1. gaseous GaMe3(OH2), name: aquatrimethylgallium: ωB97X-D3(BJ) center-to-ligand d_min(Ga–C) 1.976 Å, maximum centre-to-ligand Ga–C distance 1.988 Å, internuclear separation R(Ga–O) 2.260 Å, smallest angle subtended at gallium by two bonded carbon atoms 118 deg, widest C–Ga–C angle 119 deg, minimum C-Ga-O angle 94 deg
2. gaseous Ga(EtCp)Me2⁻, doublet, anion of: (ethylcyclopentadienyl)dimethylgallium: ωB97X-D3(BJ) center-to-ligand d_min(Ga–C) 2.012 Å, maximum centre-to-ligand Ga–C distance 3.568 Å, bond angle ∠(C–Ga–C) 114 deg, smallest C-Ga-EtCp angle 86 degrees, largest C-Ga-EtCp angle 116 degrees
3. gaseous GaMe2Et: PBE0-D3(BJ) shortest Ga–C bond distance between the central atom and a ligand 1.966 Å, maximum Ga-C distance between the central atom and its ligands 1.971 Å, q(Ga) of the central atom, IAO 0.93 e, Bader charge of the central Ga atom 1.31 e
4. gaseous GaMe2(iPr)⁻, doublet, anion of: isopropyldimethylgallium: ωB97X-D3(BJ) (remark: the ion is at best metastable) center-to-ligand d_min(Ga–C) 2.038 Å, maximum centre-to-ligand Ga–C distance 2.046 Å, smallest angle subtended at gallium by two bonded carbon atoms 109 deg, widest C–Ga–C angle 110 deg
5. gaseous Ga(MeCp)Me, name: methyl(methylcyclopentadienyl)gallium: ωB97X-D3(BJ) center-to-ligand d_min(Ga–C) 2.035 Å, maximum centre-to-ligand Ga–C distance 2.587 Å, C-Ga-MeCp angle 133 degrees
6. gaseous [GaMe3]2: PBE0-D3(BJ) shortest Ga–C bond distance between the central atom and a ligand 1.959 Å, maximum Ga-C distance between the central atom and its ligands 2.203 Å, q(Ga) of the central atom, IAO 0.83 e, Bader charge of the central Ga atom 1.33 e, through-space distance between the two central atoms 2.559 Å
7. gaseous GaMePh, name: methyl(phenyl)gallium: ωB97X-D3(BJ) center-to-ligand d_min(Ga–C) 1.981 Å, maximum centre-to-ligand Ga–C distance 1.990 Å, bond angle ∠(C–Ga–C) 117 deg
8. gaseous Ga(MeCp)⁺, doublet, cation of: (methylcyclopentadienyl)gallium: ωB97X-D3(BJ) center-to-ligand d_min(Ga–C) 2.699 Å, maximum centre-to-ligand Ga–C distance 2.731 Å